DFT results

Nb2O5 (C2/m, monoclinic) by GGA-PBEsol -> formation enthalpy -2.66 eV atom⁻¹; vs experiment: Nb2O5 (phase not stated): formation enthalpy -462.96 kcal/mol (298 K)